DFT results

formula & space group & theory & result \\
\hline
Ca3P2 (calcium phosphide) & #206 & r²SCAN+rVV10 shifted to the HSE06 gap & zero-frequency electronic refractive index 2.40; electronic contribution to the dielectric constant 5.75; real part of the complex refractive index at 589 nm 2.69; E_onset (direct absorption, α = 1/μm) 2.69 eV; calculated optical absorption onset relative to E_g 0.10 eV; E_onset (direct absorption, α = 10/μm) 2.90 eV \\
RbYSiO4 & #11 & r²SCAN shifted to the HSE06 gap & zero-frequency electronic refractive index 1.66; electronic contribution to the dielectric constant 2.77; real part of the complex refractive index at 589 nm 1.68; Δn (long-wavelength limit) 0.040; optical anisotropy Δn (589 nm) 0.041; constringence 59 \\